Simulation summary

According to r2SCAN+rVV10, the reaction Ru(chd)(CO)3 → Ru(chd)(CO)2* + CO* (Ru(chd)(CO)3 = tricarbonyl(1,3-cyclohexadiene)ruthenium) at a full inhibitor layer of trimethoxy(propyl)silane (bound by Si(nPr)(OMe)3 → SiC5H13O2* + CH3O*; 1.7 per nm²), less one molecule per cell, on pristine (100) surface of TiN (1.78 nm² of surface per supercell) has a transition-state Ru–C distance (reacting atoms) of 3.19 Å and a transition-state C–Ti distance (reacting atoms) of 3.26 Å.